First-principles data

r2SCAN predicts that amorphous Si58Al33B9 oxide (remark: a learned potential made the glass) has a static dielectric constant of 4.77.